Calculations on vanadium replacing Nb (7-fold site) in Nb3B4 in C2/m, monoclinic (1 in 15) with vdW-DF2 yield a D(E) averaged from about 0.4 eV below to about 0.4 eV above E_F of 0.322 states/eV per atom. With rev-vdW-DF2, we obtain for Sb4Se4TeS in C2/m, monoclinic a cell volume per atom of 28 Å3/atom.